Calculations on gaseous RuH(chd)Cl(CO)2 (chd: 1,3-cyclohexadiene) with ωB97X-D3(BJ) yield a molecular dipole moment of 5.37 D.
With PBE0-D3(BJ), we obtain for gaseous Cu(tfac)2 (tfac: trifluoroacetylacetonato) a dipole moment μ of 0.10 D, an E$_{HOMO}$ of -7.28 eV, a computed HOMO/LUMO gap, ΔE$_H$-L of 4.81 eV, a zero-point correction of 475.0 kJ mol⁻¹, a molar entropy under standard conditions of pressure, 298 K of 644 J/(mol K) and a calculated harmonic wavenumber of the strongest IR absorption band of 1676 cm-1.
Calculations on gaseous AgCl(SMe2) with PBE0-D3(BJ) yield a dipole moment μ of 9.24 D, an E$_{HOMO}$ of -6.89 eV, a computed HOMO/LUMO gap, ΔE$_H$-L of 6.01 eV, a zero-point correction of 206.0 kJ mol⁻¹, a molar entropy under standard conditions of pressure, 298 K of 389 J/(mol K) and a calculated harmonic wavenumber of the strongest IR absorption band of 1465 cm-1.
Calculations on gaseous Ga(SiH3)F2 with ωB97X-D3(BJ) yield a molecular dipole moment of 3.57 D.
With PBE0-D3(BJ), we obtain for gaseous SiEt2 a dipole moment μ of 1.48 D, an E$_{HOMO}$ of -5.88 eV, a computed HOMO/LUMO gap, ΔE$_H$-L of 3.79 eV, a zero-point correction of 337.6 kJ mol⁻¹, a molar entropy under standard conditions of pressure, 298 K of 360 J/(mol K) and a calculated harmonic wavenumber of the strongest IR absorption band of 3040 cm-1.
With PBE0-D3(BJ), we obtain for gaseous Sn(C5Me5)2 a dipole moment μ of 0.19 D, an E$_{HOMO}$ of -5.28 eV, a computed HOMO/LUMO gap, ΔE$_H$-L of 4.57 eV, a zero-point correction of 1159.4 kJ mol⁻¹, a molar entropy under standard conditions of pressure, 298 K of 746 J/(mol K) and a calculated harmonic wavenumber of the strongest IR absorption band of 3031 cm-1.
With ωB97M-V without VV10//ωB97X-D3(BJ), we obtain for gaseous SnHBr (name: bromohydridotin) a molecular dipole moment of 2.60 D.
With scalar-relativistic r²SCAN, we obtain for a pair of neutral O and Ga atoms in vacuum (positive sign corresponds to δ+ on Ga, lowest electronic state obtained) a μ(R = 1.5 Å) of 3.18 D.
With PBE0-D3(BJ), we obtain for gaseous In(NHtBu)3 a dipole moment μ of 0.40 D, an E$_{HOMO}$ of -6.02 eV, a computed HOMO/LUMO gap, ΔE$_H$-L of 5.40 eV, a zero-point correction of 1083.5 kJ mol⁻¹, a molar entropy under standard conditions of pressure, 298 K of 660 J/(mol K) and a calculated harmonic wavenumber of the strongest IR absorption band of 1257 cm-1.
With scalar-relativistic r²SCAN, we obtain for a pair of neutral F and Pb atoms in vacuum (positive sign corresponds to δ+ on Pb, lowest electronic state obtained) a μ(R = 0.6 Å) of 2.10 D, a μ(R = 0.7 Å) of -0.91 D, a μ(R = 0.8 Å) of -0.83 D, a μ(R = 0.9 Å) of -3.93 D, a μ(R = 1 Å) of -3.62 D and a μ(R = 1.1 Å) of -4.63 D.
With ωB97M-V without VV10//ωB97X-D3(BJ), we obtain for gaseous ScCl2(OiPr) (name: dichloro(isopropoxo)scandium) a molecular dipole moment of 3.69 D.
Calculations on gaseous ReO3Cl (name: chlorotrioxorhenium) with ωB97M-V without VV10//ωB97X-D3(BJ) yield a molecular dipole moment of 1.71 D.
Calculations on an isolated pair of neutral Ne and Lu atoms (lowest electronic state found, positive if the Lu end is positive) with scalar-relativistic r²SCAN yield a μ(R = 0.6 Å) of 1.22 D, a μ(R = 0.7 Å) of -4.44 D, a μ(R = 0.8 Å) of -2.98 D, a μ(R = 0.9 Å) of -2.77 D, a μ(R = 1 Å) of -2.51 D and a μ(R = 1.1 Å) of -2.00 D.
Calculations on gaseous AlH(NEtMe2) (name: (ethyldimethylamine)hydridoaluminium) with ωB97M-V without VV10//ωB97X-D3(BJ) yield a molecular dipole moment of 4.90 D.
With ωB97M-V without VV10//ωB97X-D3(BJ), we obtain for gaseous WCp(CO) (name: carbonyl(cyclopentadienyl)tungsten) (remark: a ground state's spin is unsure) a molecular dipole moment of 3.70 D.
Calculations on gaseous ZnEt2(AsH3) (name: (arsine)diethylzinc) with ωB97M-V without VV10//ωB97X-D3(BJ) yield a molecular dipole moment of 1.32 D.